Simulation summary

trigonal tellurium, uniaxially strained by -0.8% along [112̄0] / PBEsol+D3 / lowest optical phonon at the zone centre (negative if imaginary): 70.78 cm⁻¹
Sc2InBN4 (space group R-3m) / PET-OMAD-S (machine-learned potential) / lowest optical phonon at the zone centre (negative if imaginary): -508.0 cm⁻¹